DFT results

With r2SCAN+rVV10, we obtain for Br6KNa2Y (R3) an ab-plane effective electron mass of 10 m₀ and an electron effective mass along c of 11 m₀.